Simulation summary

Formula & Case & Method & Remark & Result \\
\hline
α-cristobalite SiO2(101) with 4.9 single silanols per nm² & reaction O-Hf(MeCp)2(OMe)* + H2O → O-Hf(MeCp)2(OH)* + MeOH (co-reactant's ligand exchange; following O-H* + Hf(MeCp)2Me(OMe) → O-Hf(MeCp)2(OMe)* + CH4; the grafted Hf is bonded to one O of the surface), 1.63 nm² cell & transition-state theory on rev-vdW-DF2//r2SCAN+rVV10 & r2SCAN+rVV10 missed its lab check on barriers; a higher saddle may lie on the way & base-10 logarithm of the per-site rate (s⁻¹, per free site) of barrier crossing from the gas at 1 Torr and 100 °C -7.4; base-10 logarithm of the per-site rate (s⁻¹, per free site) of barrier crossing from the gas at 1 Torr and 200 °C -5.6; base-10 logarithm of the per-site rate (s⁻¹, per free site) of barrier crossing from the gas at 1 Torr and 300 °C -4.5; base-10 logarithm of the per-site rate (s⁻¹, per free site) of barrier crossing from the gas at 1 Torr and 400 °C -3.6; log10 k (s⁻¹) for barrier crossing from the adsorbed state, 100 °C -5.0; log10 k (s⁻¹) for barrier crossing from the adsorbed state, 200 °C -1.5 \\
Si(100) 2×1 with both atoms of every dimer bearing one H & etch step (*Si)2(*SiH)SiCl + HCl(g) → (*Si)(*SiH)SiCl2 + *SiH (HCl breaking the Si-Si back bond), 1.18 nm² cell & transition-state theory on ωB97M-V//r2SCAN+rVV10 & r2SCAN+rVV10 missed its lab check on barriers; other bonds change too & log10 of the rate per empty site in s⁻¹ for gas-phase reactant at 1 Torr crossing the barrier at 25 °C -22.9; log10 of the rate per empty site in s⁻¹ for gas-phase reactant at 1 Torr crossing the barrier at 250 °C -11.8; log10 of the rate per empty site in s⁻¹ for gas-phase reactant at 1 Torr crossing the barrier at 600 °C -5.8; log10 k (k in s⁻¹) at 25 °C, starting from the adsorbed state -16.3; log10 k (k in s⁻¹) at 250 °C, starting from the adsorbed state -4.1 \\